Simulation summary

According to HSE06, CaGaN (P4/mmm) (remark: doubtful: it includes the strain energy of another functional's geometry) has a formation energy of -0.39 eV atom⁻¹.
At the r²SCAN+D3(BJ) level, HfSSe (Pmn21) shows a formation energy of -1.72 eV atom⁻¹.
At the PBEsol level, Y3GaAlSb5 (R3m) shows a formation energy of -0.30 eV atom⁻¹.
According to PBEsol, CaSiTeO6 (P312) has a formation energy of -2.21 eV atom⁻¹.
According to PBEsol, Li2AgPSe3S (Cm) has a formation energy of -0.57 eV atom⁻¹.
At the LDA level, KBe4As3 (P4/mmm) (remark: doubtful: it includes the strain energy of another functional's geometry) shows a formation energy of -0.26 eV atom⁻¹.
At the r2SCAN level, KSnFI2 (P21/m) (remark: doubtful: it includes the strain energy of another functional's geometry) shows a formation energy of -1.68 eV atom⁻¹.
At the PBEsol level, MgSO4 (I41/amd) shows a formation energy of -2.01 eV atom⁻¹. When MgSO4 (orthorhombic) is measured, the formation enthalpy is -1278.2 kJ/mol (298 K).
At the PET-MAD-S 1.6 (machine-learned potential) level, Hf2Al (P63/mmc) shows a formation energy of -0.32 eV atom⁻¹.
At the r2SCAN level, Hf3Si4C7 (R3m) shows a formation energy of -0.20 eV atom⁻¹.
According to r2SCAN, Ge7C9 (P3m1) has a formation energy of 0.65 eV atom⁻¹.
At the r2SCAN level, CrAsS4 (C2/m) (remark: doubtful: it includes the strain energy of another functional's geometry) shows a formation energy of -0.45 eV atom⁻¹.
At the PBEsol+D3(BJ) level, MgAs2 (I4122) (remark: doubtful: it includes the strain energy of another functional's geometry) shows a formation energy of -0.24 eV atom⁻¹.
At the PBEsol level, Pd3Pt5B4 (Cm) shows a formation energy of -0.29 eV atom⁻¹.
According to HSE06, LiCuGa2Se4 (I-4) has a formation energy of -0.84 eV atom⁻¹.
At the BEEF-vdW level, Ag7Pt (Fm-3m) shows a formation energy of -0.01 eV atom⁻¹.
At the AM05 level, WAl (Fd-3m) shows a formation energy of -0.03 eV atom⁻¹.
According to LDA, CuAuSn (F-43m) has a formation energy of -0.06 eV atom⁻¹.
At the rSCAN level, Ti3InGa2 (P4/mmm) (remark: doubtful: it includes the strain energy of another functional's geometry) shows a formation energy of -0.44 eV atom⁻¹.
According to rSCAN, MgBeGeSiAs4 (I-4) (remark: doubtful: it includes the strain energy of another functional's geometry) has a formation energy of -0.29 eV atom⁻¹.
According to r2SCAN, B2 AuZn (Pm-3m) has a formation energy of -0.22 eV atom⁻¹. Measurements on AuZn (Pm-3m) find a formation enthalpy of -46.1 kJ/mol (298 K).
At the AM05 level, MgZn2WO6 (R3) (remark: doubtful: it includes the strain energy of another functional's geometry) shows a formation energy of -2.01 eV atom⁻¹.
At the PET-OMat-S (machine-learned potential) level, TaNb3RuN5 (P3m1) shows a formation energy of -0.75 eV atom⁻¹.
At the r²SCAN+D3(BJ) level, NaAuCdSiS2Se2 (P1) shows a formation energy of -0.70 eV atom⁻¹.
At the MS0 level, LaCaAuAg (F-43m) shows a formation energy of -0.62 eV atom⁻¹.
According to SevenNet-0 (machine-learned potential), Sr2Au (Fm-3m) has a formation energy of -0.58 eV atom⁻¹.
At the HSE06 level, NbW3Ti2C3 (P3m1) (remark: doubtful: it includes the strain energy of another functional's geometry) shows a formation energy of -0.46 eV atom⁻¹.
According to HSE06, CoNiCu10 (C2/m) has a formation energy of 0.02 eV atom⁻¹.
At the PBEsol level, trigonal Y2O2S shows a formation energy of -3.30 eV atom⁻¹.
According to vdW-DF3-opt1, SnSi4C (Imm2) has a formation energy of 0.35 eV atom⁻¹.
At the rev-vdW-DF2 level, RbK2Ag3Sb2 (R-3m) shows a formation energy of -0.35 eV atom⁻¹.
According to HSE06, Sn2ReMoS8 (P3m1) (remark: doubtful: it includes the strain energy of another functional's geometry) has a formation energy of -0.27 eV atom⁻¹.